Computed values

gas-phase protolysis Ru(C2H5)Cp(CO)2 + CH3CH(CH3)OH → Ru(CH3CH(CH3)O)Cp(CO)2 + C2H6
functional: ωB97X-D3(BJ)
r(Ru–C) of the reacting bond in the first reactant: 2.13 angstrom
Mayer bond order (MBO) of the reactive Ru–C bond in the first reactant: 0.91
Hirshfeld charge of Ru in the first reactant: 0.33 e
H–O interatomic distance for the bond undergoing reaction in the second reactant: 0.96 angstrom
Mayer bond order of the reacting H-O bond in the second reactant: 0.98

post-reaction complex for the gas-phase ligand metathesis RuOF$_{4}$ + Al(CH$_{3}$)$_{3}$ → RuO(CH$_{3}$)F$_{3}$ + Al(CH$_{3}$)$_{2}$F, S = 0
functional: PBE0-D3(BJ)//ωB97X-D3(BJ)
remark: not checked against measurements
relative enthalpy at 298 K (vs. separated reactants): -319.0 kJ mol⁻¹

wurtzite-type GaN, (0001) thin film under +2% biaxial strain
functional: r2SCAN
remark: not checked against measurements
cell parameter a: 3.247 angstrom
c-axis lattice constant: 5.135 angstrom

cubic cobalt disilicide in Fm-3m, Ta substituting for Co, chemical potentials bounded by the elemental phases or spontaneous vacancy formation, competing compounds not considered
functional: r2SCAN
remark: not checked against measurements
E$_{sol}$(Ta), Co-rich, μ_Ta = E$_{bulk}$(Ta): 2.91 eV
E$_{sol}$(Ta), Si-rich, μ_Ta = E$_{bulk}$(Ta): 1.68 eV

gas-phase silyl group transfer between MoCl$_{4}$ and SiH$_{4}$ producing Mo(SiH$_{3}$)Cl$_{3}$ and HCl
functional: PBE0-D3(BJ)//ωB97X-D3(BJ)
remark: not checked against measurements
enthalpy change of the reaction at 298 K: 74.1 kJ mol⁻¹

a-Si$_{3}$N$_{4}$ surface bearing 4.3 NH$_{2}$ groups and 4.3 NH groups per nm², reaction Ru(C6H6)(chd) → Ru(C6H6)* + chd (Ru(C6H6)(chd) = (benzene)(1,3-cyclohexadiene)ruthenium) at a full inhibitor layer of acetic acid (bound by AcOH + NH2* → C2H3O2* + NH3; 4.3 per nm²), less one molecule per cell,, 1.16 nm² surface unit cell
functional: HSE06-D3(BJ)//r2SCAN+rVV10
remark: not checked against measurements; from a constrained structure, not a true saddle; its edge-sharing tetrahedra may be unusually reactive; one patch of a glass that a learned potential made; the constraint may raise the top; the slab has a lower form
apparent barrier (transition state vs. separated reactants): 2.68 eV
surface reaction barrier starting from the adsorbed state: 3.53 eV
ΔE$_{TS}$, inhibited minus uninhibited surface, each at its best site: 1.01 eV

B-tantalum(V) oxide, La substituting for Ta
functional: r2SCAN
Bader charge of the La atom in charge state +4: 2.27 e
Bader charge of the La atom in charge state +2: 2.24 e
Bader charge of the La atom in charge state 0: 2.23 e
Bader charge of the La atom in charge state -2: 2.20 e

short-circuited TaN(111)/ZnO(0001)/TaN(111) capacitor with a wurtzite film and Ta-terminated electrodes, slab spanning 8 cation planes, NaCl-structure TaN constrained to the film's in-plane lattice, one domain
functional: r2SCAN+rVV10
remark: this method missed its lab check; an interface reacted; sensitive to the k-mesh; carriers spilled into the film in r2SCAN+rVV10, so barriers and fields reflect a pinned band edge, not the interface; includes any change in the interface's bonding
electron barrier change ΔΦ$_{n}$ upon polarization switching (away from the electrode minus toward it): -0.01 eV
n-type Schottky barrier shift for P away from the electrode relative to P toward it, rescaled to a thick ferroelectric layer: -0.01 eV
effective screening length: 0.000 angstrom

the gas-phase dissociative electron attachment e⁻ + SbO2F → SbO2⁻ + F
functional: PBE0-D3(BJ)//ωB97X-D3(BJ)
remark: not checked against measurements
thermochemical threshold at 0 K: 0.14 eV

gaseous BEtCl⁻, anion of: chloro(ethyl)boron
functional: ωB97M-V//ωB97X-D3(BJ)
ground state multiplicity M: 1

cyclo[CH(SiI)CHCHCHCH]/IrSi(011), Si-terminated (axes b < a < c)
functional: r2SCAN+rVV10//rev-vdW-DF2
remark: the same calculation in rev-vdW-DF2 missed its lab check
ΔE$_{f}$ [HI(g)/SiH$_{4}$(g)/CH$_{4}$(g)/H$_{2}$(g) reference]: 2.74 eV

single gas-phase pair of neutral P and Ti atoms, lowest electronic state identified
functional: scalar-relativistic r2SCAN
relative energy E$_{rel}$ of the second-lowest vs. the lowest electronic configuration found at 0.15 Å: 0.45 eV
relative energy E$_{rel}$ of the second-lowest vs. the lowest electronic configuration found at 0.2 Å: 0.08 eV
relative energy E$_{rel}$ of the second-lowest vs. the lowest electronic configuration found at 0.3 Å: 1 eV
relative energy E$_{rel}$ of the second-lowest vs. the lowest electronic configuration found at 0.35 Å: 0.44 eV
relative energy E$_{rel}$ of the second-lowest vs. the lowest electronic configuration found at 0.4 Å: 0.13 eV
relative energy E$_{rel}$ of the second-lowest vs. the lowest electronic configuration found at 0.45 Å: 0.47 eV

AP-stacked bilayer PtSe$_{2}$ along the sliding path from AbC AcB to AbC BaC, anion sites in capitals, lowest plane first, at a biaxial strain of -4%
functional: LDA
remark: the same calculation in r2SCAN+rVV10 missed its lab check
shear domain wall width (Frenkel-Kontorova model): 2.46 nm

gas-phase reaction Al(CH3CH(CH3)O)I2 → AlHI2 + CH3C(CH3)O
functional: rev-vdW-DF2//PBE0-D3(BJ)
remark: the same calculation in ωB97M-V missed its lab check on main-group barriers; the saddle lies below the separated products
activation enthalpy ΔH‡ at 298 K, one step: 105.5 kJ mol⁻¹

the gas-phase dissociative ionization e⁻ + HfCp(NH2)3 → Hf(NH2)3 + Cp⁺ + 2 e⁻
functional: B2GP-PLYP-D3(BJ)//ωB97X-D3(BJ)
remark: not checked against measurements
thermochemical threshold at 0 K: 12.68 eV

amorphous In-Ga-Zn-O (In:Ga:Zn = 1:3:2), Zn atom (bonded to 5 O; 2.86 Å from the defect) at interstitial H (charge +1; as a hydroxyl; nearest metals Ga at 2.4 Å, Zn at 2.6 Å, In at 2.6 Å, Ga at 2.7 Å and Zn at 2.9 Å)
functional: HSE06 on r2SCAN geometries
remark: such values missed their lab check; a learned potential made the glass
⁶⁷Zn quadrupole coupling constant (C_Q): 21.8 MHz

single gas-phase pair of neutral As and Os atoms, lowest electronic state found, positive when Os carries the partial positive charge
functional: scalar-relativistic r2SCAN
dipole at 0.8 Å internuclear separation: -2.49 D
dipole at 0.9 Å internuclear separation: -1.94 D
dipole at 1 Å internuclear separation: -1.29 D
dipole at 1.1 Å internuclear separation: -2.60 D
dipole at 1.2 Å internuclear separation: -1.93 D
dipole at 1.3 Å internuclear separation: -1.33 D

amorphous In-Ga-Zn-O (In:Ga:Zn = 1:3:6), O atom (bonded to 1 Ga and 3 Zn at 1.92 to 2.28 Å), quenched, defect-free, sample ID 2
functional: HSE06 on r2SCAN geometries
remark: such values missed their lab check; a learned potential made the glass; the sign means little, as η is near 1
nuclear quadrupole coupling constant C_Q of ¹⁷O: 3.73 MHz

free-standing (001) slab of polar orthorhombic (Pca21) ZrO$_{2}$ with 8 cation layers, P along c, adsorption of 1 OH⁻ on the P+ surface and 1 H⁺ on the P− surface per 27 Å²
functional: r2SCAN+rVV10
remark: not checked against measurements
⟨M–O⟩ bond length of 2-coordinated O at the positive polar (P⁺) termination: 2.00 angstrom
mean Bader partial charge on oxygen atoms bridging 2 cations at the face toward which the polarization points: -1.29 e
⟨M–O⟩ bond length of 4-coordinated O at the positive polar (P⁺) termination: 2.22 angstrom
mean Bader partial charge on oxygen atoms bridging 4 cations at the face toward which the polarization points: -1.37 e
avg. OH–cation bond length (CN 2, positive polar face): 2.25 angstrom
mean Bader charge of μ_2-OH on the face at the positive end of the polarization: -0.71 e

gaseous tfac, name: the neutral radical of the trifluoroacetylacetonato ligand
functional: ωB97X-D3(BJ)
shortest C–H bond distance: 1.094 angstrom
length of the longest C–H bond: 1.100 angstrom
shortest bond distance r(C–C): 1.450 angstrom
length of the longest carbon–carbon bond: 1.554 angstrom
shortest C–O bond distance: 1.219 angstrom
length of the longest C–O bond: 1.224 angstrom

P21/c monoclinic phase of Hf$_{0.5}$Zr$_{0.5}$O$_{2}$ with Cd dopants at 6.25% of cation sites and charge-neutralizing O vacancies at 3.12% of sites, σ = 0, single SQS configuration, Hf$_{15}$Zr$_{15}$Cd$_{2}$O$_{62}$
functional: PBEsol
remark: not checked against measurements
energy relative to the polar orthorhombic Pca2_1 phase: -49.6 meV per formula unit

FeSi-type ruthenium monosilicide, C substituting for Si
functional: HSE06
remark: this method missed its lab check
single stable charge state of the dopant: 0.00 e

hexagonal niobium disilicide in P6$_{2}$22, niobium-on-silicon-site plus silicon monovacancy pair
functional: RPBE
remark: not checked against measurements
binding energy E$_{b}$ (isolated defects minus complex) for Si vacancy and Nb on Si's site: 1.44 eV

a free-standing (011) film of 8 cation layers cut from polar orthorhombic (Pca21) Hf0.5Zr0.5O2, polar axis c, Hf and Zr in alternate planes, with 4 H2O taken up on each face and 1 × (H⁺ taken off on the positive face and H⁺ added on the negative face) per 37 Å² cell
functional: r2SCAN+rVV10
remark: the same calculation in HSE06 missed its lab check; some molecules are loosely bound and turn easily; sensitive to the arrangement of H; the k-mesh can miss a band edge
IE from the bulk valence band edge (P⁺ face): 7.10 eV
bulk-referenced ionization potential of the negatively polarized surface: 5.84 eV

baddeleyite-type hafnium dioxide, complex of F substituting for O and interstitial F, charge -1, spin 1/2, on the O site with 3 Hf at a mean 2.08 Å, about C1 symmetry, nucleus: Hf with 7 O at 2.04 to 2.21 Å, 4.06 Å from the atom with the most spin
functional: HSE06
site spin magnetisation (Voronoi-cell integration): 0.019 electrons
s-projected spin magnetization within the atom's PAW sphere: 0.001 electrons
N$_{d}$↑ − N$_{d}$↓ in the atom's PAW sphere: 0.017 electrons

amorphous In-Ga-Zn-O (In:Ga:Zn = 4:1:1), O atom (bonded to 3 In; 2.81 Å from the defect) at interstitial H (charge -1; as H on metal; nearest metals In at 1.8 Å, In at 2.0 Å, In at 2.4 Å, In at 3.2 Å and In at 3.6 Å)
functional: r2SCAN
remark: such values missed their lab check; a learned potential made the glass; the structure isn't a minimum in HSE06; usually not the lowest form at this charge; includes a lasting rearrangement of the glass
nuclear quadrupole coupling constant C_Q of ¹⁷O: 4.89 MHz
electric-field-gradient (EFG) asymmetry η: 0.30

Ga$_{2}$O$_{3}$ with an amorphous structure, O atom (neighbours Ga at 1.80 Å (which has 4 O), Ga at 1.82 Å (4 O), Ga at 2.34 Å (4 O); 3.01 Å from the defect) at an O vacancy (charge 0; the missing O was bonded to 3 Ga; nearest metals Ga at 1.1 Å, Ga at 1.7 Å, Ga at 2.6 Å, Ga at 3.1 Å and Ga at 3.5 Å)
functional: r2SCAN with a full core hole
remark: such values missed their lab check; a learned potential made the glass
oxygen K-edge absorption threshold shift ΔE relative to the same atom in the absence of the defect: -0.78 eV
centre-of-gravity shift of the O K-edge absorption spectrum with respect to the same atom in the defect-free cell: -0.32 eV

CH2CHC adsorbed on Ru(0001)
functional: optB88-vdW//rev-vdW-DF2
remark: the same calculation in rev-vdW-DF2 missed its lab check
energy of formation from CH$_{4}$(g) and H$_{2}$(g): 2.32 eV

interstitial H near the interfaces of HfO$_{2}$ on an interfacial SiO$_{2}$ layer on Si(110), 2.7 Å into the amorphous SiO2 from interface 3, the second interface of SiO2 with HfO2, bonded to 1 O at charge +1, bonded to 2 Hf at charge -1
functional: HSE06
remark: one site in one model; one charge is only metastable; its depth differs with its charge; this method missed its lab check
E(0/-1) − E$_{V}$, with E$_{V}$ of Si: -1.50 eV
(0/-1) charge transition level below the CBM of Si: 2.63 eV
E$_{t}$ − E$_{v}$ (0/-1), a-HfO$_{2}$: 1.09 eV
CTL (0/-1) depth below the a-HfO$_{2}$ CBM: 4.47 eV
E$_{t}$ − E$_{v}$ (0/-1), a-SiO$_{2}$: 1.92 eV
CTL (0/-1) depth below the a-SiO$_{2}$ CBM: 5.56 eV

amorphous In-Ga-Zn oxide (In:Ga:Zn = 4:2:3), O atom (bonded to 1 In and 2 Zn; 3.00 Å from the defect) at interstitial H (charge -1; as a hydroxyl; nearest metals In at 2.6 Å, In at 2.7 Å, In at 3.0 Å, Zn at 3.0 Å and In at 3.2 Å)
functional: r2SCAN
remark: such values missed their lab check; a learned potential made the glass; metals trap two of the electrons, and in HSE06 such forms are almost never as stable as charge +1
nuclear quadrupole coupling constant C_Q of ¹⁷O: 4.16 MHz
electric-field-gradient (EFG) asymmetry η: 0.70

amorphous InGaZnO$_{4}$ generated with a cooling rate of 3 K/ps, O atom (of a hydroxyl; neighbours Ga at 1.95 Å (which has 5 O), In at 2.14 Å (6 O); H at 0.982 Å; 0.98 Å from the defect) at interstitial H (charge +1; as a hydroxyl; nearest metals Ga at 2.3 Å, Ga at 2.7 Å, In at 2.8 Å, Zn at 2.9 Å and In at 3.0 Å), broadening width 1 eV, energies corrected to reproduce the experimental peak in ZnO
functional: LAK with a full core hole on r2SCAN geometries
remark: not checked against measurements; a learned potential made the glass; includes a lasting rearrangement of the glass
O K-edge absorption intensity at the top of peak 1 of 2 (as a cross section): 0.83 Mb
O K-edge XAS peak cross-section (peak 2 of 2): 1.37 Mb

Ni in Fm-3m, solute Ag on the (111) surface, unreconstructed, with the B step (close-packed, with a triangular microfacet), on the vicinal (332) surface with terraces 11.3 Å wide, one Ag per 7.3 Å of step, with Ag attached to the step as an adatom
functional: PBEsol
remark: converged only to about 0.04 eV
work function change relative to the clean surface: -0.18 eV